Computed values

Q: What does PET-OMat-S (machine-learned potential) give for a neutral Fe-on-Si antisite (site 2 of 4) in La2RuFeSi4 (Amm2) (32-atom cell, from the pure elements)?
A: The formation energy E_f is 2.19 eV.

Q: What does optPBE-vdW give for the (110) surface of Sc5Pd4Zn (P4/mmm) (9.2 Å film)?
A: The vacuum work function is 3.77 eV.

Q: What does PBEsol+DMFT give for a cobalt-for-manganese substitution in tetragonal FeMnTa2 (P4/mmm) (1 of 8 replaced)?
A: The largest paramagnetic-state d-shell local moment at long times is 1.047 μ_B and the largest instantaneous d-shell moment m_inst is 1.829 μ_B.

Task: estimate the BEEF-vdW result for neutral antisite titanium on the silicon sublattice in tetragonal Ni2Si2Ti (I4/mmm) (25-atom simulation cell).
Answer: DOS within ~0.4 eV of EF 0.698 states/eV per atom

Q: What does PBEsol give for a bromine-for-iodine substitution (site 1 of 2) in rhombohedral CsI6Rb2Y (R3) (1 of 18 replaced)?
A: The substitution energy E_sub is -0.55 eV.

Q: What does PET-OMAD-S (machine-learned potential) give for neutral antisite zinc on the lanthanum sublattice in cubic GeLa2Zn (Fm-3m) (32-atom supercell, elemental reference states)?
A: The formation energy E_f is 1.05 eV.

Q: What does r2SCAN+rVV10 give for rhombohedral ordered Sn0.5Ge1.5O3 (R3)?
A: The formation energy per atom is -1.60 eV per atom.

Task: estimate the DSH result for monoclinic AlGaIn10P12 (Cm).
Answer: theoretical bandgap 1.58 eV

Task: estimate the PBEsol result for trigonal Ba3Nb2O9Y (P-3m1).
Answer: DOS within ~0.4 eV of EF 0.220 states/eV per atom

Q: What does HSEsol give for a two-dimensional crystal of rhombohedral Ag2Br6Cr (R-3) (1 monolayer)?
A: The magnetic moment is 0.22 Bohr magnetons per atom.

Task: estimate the r2SCAN+rVV10 result for neutral interstitial hydrogen in rhombohedral CdS6Zn5 (R3) (24-atom supercell, elemental reference states).
Answer: formation energy E_f 2.28 eV

Q: What does PET-OMat-S (machine-learned potential) give for neutral antisite indium on the gallium sublattice in tetragonal Cu2GaHf2InPd2 (P-4m2) (32-atom supercell, elemental reference states)?
A: The formation energy E_f is 0.27 eV.

Q: What does PBEsol give for a (001)-oriented slab of Ni3Pt4Ta2 (film thickness ~8 Å, plane indexed on the ordered lattice, Cu replacing the outermost Ni atoms)?
A: The DOS within ~0.2 eV of EF is 0.819 states/eV per atom.

Task: estimate the HISS+SOC result for a (110)-oriented surface of cubic Cs2TiF6 (cesium hexafluorotitanate) (Fm-3m) (9.5 Å thin film).
Answer: ionization energy 10.62 eV

Task: estimate the HSE06 result for tetragonal Ga10PdSr2 (I4/mmm).
Answer: theoretical bandgap 0.00 eV

Task: estimate the HISS result for the tetragonal O4Ra2Zr(100) surface (I4/mmm) (10.5 Å thin film).
Answer: theoretical Eg (direct) 3.970 eV

Task: estimate the PBEsol result for the (001) surface of Pu2Pt (Pnma) (4.6 Å film).
Answer: DOS within ~0.2 eV of EF 6.265 states/eV per atom, spin polarization P close to the Fermi level 90.92 % and highest spin magnetic moment among all atomic sites 5.007 μ_B

Task: estimate the PBEsol result for a neutral zinc-site vacancy (site 2 of 3) in monoclinic MgS3TeZn3 (Pm) (32-atom simulation cell) (remark: doubtful).
Answer: total magnetization of the cell 0.136 μ_B and highest spin magnetic moment among all atomic sites 0.030 μ_B

Q: What does HSE06 give for an oxygen-for-fluorine substitution (2-fold site) in monoclinic F8SiZn2 (C2/m) (1 of 24 replaced) (remark: doubtful: it includes the strain energy of another functional's geometry)?
A: The substitution energy E_sub is 3.47 eV.

Task: estimate the r2SCAN result for orthorhombic CoFe4Ni3Pt4 (Imm2).
Answer: magnetic moment 1.52 Bohr magnetons per atom

Task: estimate the r2SCAN result for orthorhombic LaLiSn2 (Cmcm).
Answer: DOS within ~0.4 eV of EF 0.274 states/eV per atom

Task: estimate the r2SCAN result for the tetragonal Mo2PdV3(101) surface (P4/mmm) (8.7 Å thin film).
Answer: magnetic moment 0.29 Bohr magnetons per atom

Task: estimate the optB86b-vdW result for tetragonal GaMg3Y4 (P4/mmm).
Answer: DOS within ~0.4 eV of EF 0.932 states/eV per atom

Task: estimate the PET-OMAD-S (machine-learned potential) result for the cubic CuInRhZr(110) surface (F-43m) (6.8 Å thin film).
Answer: surface energy γ 1.51 J m-2

Q: What does OFR2 give for the rhombohedral Cu2Sb3(10-11) surface (R-3c) (11.2 Å thin film)?
A: The DOS within ~0.2 eV of EF is 0.415 states/eV per atom.

Task: estimate the HSE06 result for a calcium-for-hafnium substitution in monoclinic HfSi2 (hafnium disilicide) (C2/c) (1 of 10 replaced).
Answer: substitution energy E_sub 1.69 eV

Q: What does HSE06 give for the orthorhombic CuPd2Pt(001) surface (Cmcm) (7.6 Å thin film)?
A: The vacuum work function is 5.26 eV.

Task: estimate the PET-OMat-S (machine-learned potential) result for Ge substituting for N in KNCO (R3m) (1 in 16).
Answer: substitution energy E_sub 4.03 eV

Task: estimate the r2SCAN result for a tin-for-aluminum substitution in a sheet of AlCl3 (aluminum chloride) (1 of 8 replaced).
Answer: substitution energy E_sub 3.43 eV

Q: What does PBEsol give for Ga2Se2Te (Cc)?
A: The unit-cell edge length a is 11.82 Å, the lattice parameter b is 6.989 Å and the lattice constant c is 7.625 Å.

Q: What does rVV10 give for a copper-for-tantalum substitution in rhombohedral TaS2 (tantalum disulfide) (R-3m) (1 of 8 replaced)?
A: The unit-cell edge length a is 3.446 Å, the lattice constant c is 35.59 Å, the average of the 6 shortest interatomic distances from the doping site is 2.499 Å and the per-atom volume change ΔV/V0 is 0.719 %.

Q: What does r2SCAN+rVV10 give for a niobium-for-germanium substitution in chalcopyrite zinc germanium arsenide (1 of 10 replaced)?
A: The total magnetization of the cell is 1 μ_B and the highest spin magnetic moment among all atomic sites is 0.643 μ_B.